Q: What does r²SCAN shifted to the HSE06 gap give for WTaRbO6 (Imma)?
A: The long-wavelength refractive index is 2.09, the electronic part of the relative permittivity (εel) is 4.39, the refractive index at a wavelength of 589 nm is 2.17, the static electronic birefringence is 0.013, the birefringence Δn at 589 nm is 0.011 and the Abbe number Vd is 19.